Simulation summary

BeZnSe2 (P-4m2) / PET-MAD-S 1.6 (machine-learned potential) / ΔE (vs. Pmn21 phase): 3.91 meV atom⁻¹
ordered Zr0.5Ti0.5Si (Amm2, No. 38) / LDA (remark: doubtful: it includes the strain energy of another functional's geometry) / ΔE (vs. Pmn21 phase): 23.31 meV atom⁻¹
CdBeO2 (P-4m2, No. 115) / PBEsol+D3(BJ)-ATM / ΔE (vs. Pmn21 phase): 81.26 meV atom⁻¹